| Formula | Space group | System | Method | Remark | Result |
|---|---|---|---|---|---|
| monoclinic NaOH | P21/m, no. 11 | neutral V_O, 24-atom host supercell | HSE06@PBE | - | computed largest gap near EF 4.873 eV; computed HOMO-LUMO gap 4.873 eV |
| Cr3Si-type Nb3Pt | - | neutral V_Nb, 32-atom host supercell | DFT-PBEsol | - | density of states within about 0.4 eV of the Fermi energy 0.987 states/eV per atom |
| TiRhCoAl | P4mm, no. 99 | - | DFT-PBE | - | density of states within about 0.2 eV of the Fermi energy 0.653 states/eV per atom; average electron speed at the Fermi level 2.598 10⁵ m/s |
| Ta2GaC MAX phase | P63/mmc, no. 194 | N_C, on 1 of 8 sublattice sites | LAK | doubtful: it includes the strain energy of another functional's geometry | substitution energy -0.08 eV |